| formula | symmetry | case | method | result |
|---|---|---|---|---|
| SnI2Cl4 | Pca21, no. 29 | - | r2SCAN+rVV10 | calculated E_P at the smallest direct gap 0.00 eV |
| LiInP2Se6 | P-31c, no. 163 | - | r2SCAN+rVV10 | calculated E_P at the smallest direct gap 0.00 eV |
| barium thiocyanate (Ba(SCN)2) | C2/c, no. 15 | gap: HSE06, wavelength: 589, thickness: 500 | r2SCAN | calculated E_P at the smallest direct gap 0.06 eV |
| zinc aluminum selenide (ZnAl2Se4) | Pmm2, no. 25 | gap: HSE06, wavelength: 589, thickness: 500 | r2SCAN | calculated E_P at the smallest direct gap 0.77 eV |
| RbSb(BF4)F3 | P213 | gap: HSE06, wavelength: 193, thickness: 500 | r2SCAN | calculated E_P at the smallest direct gap 1.86 eV |
| hexagonal zinc thioindate | P3m1, no. 156 | - | r2SCAN | calculated E_P at the smallest direct gap 0.69 eV; calculated energy of the absorption threshold above the fundamental gap 0.68 eV |
| K2LiAs | Cmcm | - | r2SCAN+rVV10 | calculated E_P at the smallest direct gap 1.83 eV; calculated energy of the absorption threshold above the fundamental gap 0.28 eV |
| tin(II) tungstate (SnWO4) | C2/c, no. 15 | - | r2SCAN+rVV10 | calculated E_P at the smallest direct gap 2.05 eV |
| sodium niobium telluride (NaNbTe2) | R3m, no. 160 | gap: HSE06, wavelength: 1064, thickness: 500 | r2SCAN+rVV10 | calculated E_P at the smallest direct gap 1.85 eV |
| strontium platinum hydride (SrPtH4) | P4/mmm, no. 123 | - | r2SCAN | calculated E_P at the smallest direct gap 2.58 eV; calculated energy of the absorption threshold above the fundamental gap 0.26 eV |
| pyrochlore yttrium dititanate | Fd-3m, no. 227 | - | r2SCAN | calculated E_P at the smallest direct gap 1.78 eV |
| HfTi2Se3S3 | R3 | - | r2SCAN+D4 | calculated E_P at the smallest direct gap 1.73 eV |
| K2PtBr4 | P4/mmm | - | r2SCAN+rVV10 | calculated E_P at the smallest direct gap 0.00 eV |
| Wadsley–Roth Nb9O21(PO4) | I-4, no. 82 | - | r2SCAN | calculated E_P at the smallest direct gap 0.04 eV |
| rubidium scandium selenide (RbScSe4) | P4/nbm, no. 125 | - | r2SCAN+rVV10 | calculated E_P at the smallest direct gap 0.00 eV |
| sodium hafnium arsenide (Na5HfAs3) | P21/c, no. 14 | - | r2SCAN | calculated E_P at the smallest direct gap 0.02 eV |
| strontium mercury titanium oxide (Sr5Hg7Ti12O36) | P-1, no. 2 | - | r2SCAN | calculated E_P at the smallest direct gap 0.07 eV |
| rubidium gold chloride (Rb4Au3Cl) | Im-3m, no. 229 | - | r2SCAN+rVV10 | calculated E_P at the smallest direct gap 6.65 eV; calculated energy of the absorption threshold above the fundamental gap 0.04 eV |
| LiAgGe2Te3 | R3m, no. 160 | gap: HSE06, wavelength: 589, thickness: 500 | r2SCAN+rVV10 | calculated E_P at the smallest direct gap 2.55 eV |
| tungstia (WO3) | P6mm, no. 183 | - | r2SCAN+D4 | calculated E_P at the smallest direct gap 0.00 eV |
| CsGa2SbSe2 | P-4m2, no. 115 | - | r2SCAN+rVV10 | calculated E_P at the smallest direct gap 1.36 eV |
| NaCuSe | P63/mmc | - | r2SCAN+rVV10 | calculated E_P at the smallest direct gap 4.14 eV |
| LiMgN | Pnma | - | r2SCAN+rVV10 | calculated E_P at the smallest direct gap 0.00 eV |
| Rb2Pd3S4 | Fmmm | - | r2SCAN+rVV10 | calculated E_P at the smallest direct gap 0.33 eV |
| tungstyl chloride (WO2Cl2) | Imm2, no. 44 | - | r2SCAN+D4 | calculated E_P at the smallest direct gap 1.24 eV |
| ordered RbCd0.5Zn0.5P | Pmm2, no. 25 | gap: HSE06, wavelength: 589, thickness: 500 | r2SCAN | calculated E_P at the smallest direct gap 2.78 eV |
| NaAlSi2C3 | P63/mmc | - | r2SCAN+rVV10 | calculated E_P at the smallest direct gap 1.63 eV |
| InS | R3m | - | r2SCAN+rVV10 | calculated E_P at the smallest direct gap 2.75 eV; calculated energy of the absorption threshold above the fundamental gap 0.15 eV |
| ordered Hf0.5Zr0.5OSe | P21, no. 4 | - | r2SCAN | calculated E_P at the smallest direct gap 0.13 eV |
| cesium tin bromide (Cs3Sn2Br9) | P3m1, no. 156 | - | r2SCAN+rVV10 | calculated E_P at the smallest direct gap 1.23 eV |
| cesium cadmium antimonide (CsCdSb) | P63/mmc, no. 194 | - | r2SCAN+rVV10 | calculated E_P at the smallest direct gap 10.71 eV |
| Ba2Mg3GeSb2 | P63/mmc, no. 194 | gap: HSE06, wavelength: 589, thickness: 50 | r2SCAN | calculated E_P at the smallest direct gap 1.72 eV |